Computed values

formula & functional & interface energy [J/m²] \\
\hline
ZrRuSi/Ge(111) Schottky junction & r2SCAN & 0.65 \\
ScNi2Ga/InGaP2(110) Schottky junction & r2SCAN & -0.07 \\